* triclinic HfTiTa<sub>4</sub>Nb<sub>2</sub>C<sub>8</sub> (P-1): LAK (remark: doubtful: it includes the strain energy of another functional's geometry) excess enthalpy over a mechanical mixture of C2/m TiTa<sub>2</sub>NbC<sub>4</sub> and C2/m HfTa<sub>2</sub>NbC<sub>4</sub> 3.500 meV per atom